First-principles data

| Crystal | Space group | System | expt. | Theory | Remark | Surface energy γ [J/m2] |
|---|---|---|---|---|---|---|
| tetragonal RhNb | P4/mmm | (110) surface, 6.0 Å film | - | r2SCAN | - | 2.57 |
| orthorhombic CoP | - | (100) surface, 7.5 Å film | - | PBEsol | - | 2.41 |
| rock salt RbH | - | (110) surface, 8.4 Å film | - | r²SCAN+rVV10 | doubtful: it includes the strain energy of another functional's geometry | 0.33 |
| cubic ScN | - | (001) surface, 13.6 Å film | - | PBEsol | doubtful: it includes the strain energy of another functional's geometry | 1.37 |
| rhombohedral AlGaPSb | R3m | (11-20) surface, 6.1 Å film | - | PET-MAD-S 1.6 (machine-learned potential) | - | 0.70 |
| AuLiGa | F-43m | (110) surface, 6.4 Å film | - | PBEsol | - | 0.70 |
| Ta2WMo2 | Fmmm | (010) surface, 4.6 Å film | - | r2SCAN | doubtful: it includes the strain energy of another functional's geometry | 2.89 |
| trigonal Ta<sub>2</sub>Ti | P-3m1 | (0001) surface, 11.3 Å film | - | SevenNet-0 (machine-learned potential) | - | 2.65 |
| rhombohedral AgHF<sub>2</sub> | R-3m | (10-10) surface, 8.9 Å film | - | PBE+D4 | doubtful: it includes the strain energy of another functional's geometry | 0.36 |
| orthorhombic NbTiO<sub>4</sub> | Cmmm | (100) surface, 6.6 Å film | - | SevenNet-0 (machine-learned potential) | - | 0.69 |
| zinc blende InP | F-43m | (110) surface, 8.4 Å film | surface energy = 0.86 J/m² ((110) face, fracture surface energy) | revTPSS | doubtful: it includes the strain energy of another functional's geometry | 0.57 |
| HfTiSi4 | Amm2 | (010) surface, 7.2 Å film | - | PET-OMAD-S (machine-learned potential) | - | 2.02 |
| wurtzite HgS | - | (10-10) surface, 11.0 Å film | - | PET-MAD-S 1.6 (machine-learned potential) | - | 0.21 |
| tetragonal GaTlSeTe | P4/mbm | (100) surface, 12.7 Å film | - | PW91 | doubtful: it includes the strain energy of another functional's geometry | 0.15 |
| orthorhombic Ti<sub>2</sub>SO | Imm2 | (010) surface, 12.2 Å film | - | LDA | doubtful: it includes the strain energy of another functional's geometry | 1.25 |
| MoFeP | Pnma | (010) surface, 5.5 Å film | - | PBEsol | doubtful | 3.19 |
| monoclinic TiZrO<sub>4</sub> | C2/m | (100) surface, 5.1 Å film | - | rigid-ion Morse (force field) | - | 1.63 |
| CoPd | R-3m | (10-10) surface, 5.3 Å film | - | PET-OMat-S (machine-learned potential) | - | 1.70 |
| B4 MgSe | - | (10-10) surface, 18.3 Å film | - | RPBE+D3 | doubtful: it includes the strain energy of another functional's geometry | 0.59 |
| hexagonal NbS | P-6m2 | (11-20) surface, 4.9 Å film | - | MS2 | doubtful: it includes the strain energy of another functional's geometry | 1.07 |
| GeSiO4 | Pmn21 | (100) surface, 8.4 Å film | - | PBEsol | - | 2.28 |
| monoclinic GaAlO3 | C2/m | (100) surface, 17.5 Å film | - | SevenNet-0 (machine-learned potential) | - | 0.61 |
| PdSi | P4/nmm | (101) surface, 11.3 Å film | - | SevenNet-0 (machine-learned potential) | - | 0.98 |
| Ga | Cmce | (010) surface, 11.6 Å film | Ga (Cmce): mean surface energy = 0.767 J/m² (283 to 293 K) | PBE+D3(BJ) | doubtful: it includes the strain energy of another functional's geometry | 1.08 |
| hexagonal HfN | P6<sub>3</sub>/mmc | (10-10) surface, 5.4 Å film | - | PBEsol | - | 2.34 |
| face-centered cubic Rh | - | (111) surface, 15.3 Å film | - | MEAM (force field) | - | 2.60 |
| monoclinic TaMoGe2Si2 | C2/m, No. 12 | (100) facet, 4.1 Å thin film | - | PBEsol | - | 1.84 |
| tetragonal Na<sub>4</sub>H<sub>3</sub>F | P4/mmm | (110) surface, 12.0 Å film | - | PBE | - | 0.21 |
| orthorhombic ZnHg<sub>2</sub>TeS<sub>2</sub> | Imm2 | (100) surface, 4.3 Å film | - | PET-OMat-S+D3(BJ) (machine-learned potential) | - | 0.31 |
| orthorhombic SrI<sub>2</sub> | Pnma | (100) surface, 6.3 Å film | - | PBE+D4 | - | 0.16 |
| rock salt BiLu | Fm-3m | (001) surface, 15.3 Å film | - | LDA | doubtful: it includes the strain energy of another functional's geometry | 0.69 |
| Hf2Ag | I4/mmm | (001) surface, 17.7 Å film | - | PBE | doubtful: it includes the strain energy of another functional's geometry | 2.76 |